Calculated properties

kotulskite (PdTe) (space group P63/mmc), Br substituting for Te, 1 in 16 / PET-MAD-S 1.6 (machine-learned potential) / energy of substitution 0.07 eV
UCo3 (space group C2/m), Ni substituting for Co (site 1 of 3), 1 in 27 / r2SCAN+rVV10 / energy of substitution -0.24 eV
HfNi2Si2 (space group I4/mmm, #139), Ag replacing Hf (Ag_Hf), 1-in-5 replacement / HSE06 (remark: doubtful: it includes the strain energy of another functional's geometry) / energy of substitution 3.75 eV
Ge2N2O (space group Cm, #8), Ag replacing Ge (Ag_Ge), 1-in-12 replacement / r2SCAN / energy of substitution 7.43 eV
Ca2MgAl3 (space group R-3m), Sn substituting for Al, 1 in 24 / r2SCAN / energy of substitution -0.46 eV
Sr3Sn2O7 (space group Cmcm, #63), Te replacing Sn (Te_Sn), 1-in-4 replacement / r2SCAN (remark: doubtful) / energy of substitution 3.49 eV
ordered YAs0.5Sb0.5 (space group R-3m, #166), Hf replacing Y (Hf_Y), 1-in-14 replacement / PET-OMat-S (machine-learned potential) / energy of substitution 1.34 eV
Bi3TeS2 (space group P-3m1), P substituting for S (6-fold site), 1 in 12 / MACE-MPA-0+D3(BJ) (machine-learned potential) / energy of substitution 1.28 eV
Si2N2O (space group Cmc21), H substituting for O, 1 in 12 / r2SCAN+D3(BJ)-ATM / energy of substitution 7.09 eV
AgAlSSe (space group I212121, #24), Mg replacing Al (Mg_Al), 1-in-8 replacement / vdW-DF-cx (remark: doubtful: it includes the strain energy of another functional's geometry) / energy of substitution 0.63 eV
GaAl2PSb2 (space group P3m1, #156), Zn replacing Al (Zn_Al) (next to 4 Sb), 1-in-18 replacement / PBEsol / energy of substitution 0.43 eV
rock-salt MgSe (space group Fm-3m, #225), Ir replacing Mg (Ir_Mg), 1-in-16 replacement / r2SCAN / energy of substitution 4.63 eV
orthorhombic BeSiN2 (space group Pna21), Cu substituting for Si, 1 in 8 / HSE06 / energy of substitution 8.40 eV
post-perovskite MgGeO3 (space group Cmcm, #63), Ni replacing Ge (Ni_Ge), 1-in-6 replacement / r2SCAN+rVV10 / energy of substitution 2.82 eV
Nb3Si2 (space group P4/mbm, #127), Cr replacing Nb (Cr_Nb) (6-fold site), 1-in-18 replacement / r2SCAN / energy of substitution 1.55 eV
hexagonal Ga2S3 (space group P61), As substituting for S (site 1 of 3), 1 in 18 / PET-OMat-S+D3(BJ) (machine-learned potential) / energy of substitution 1.99 eV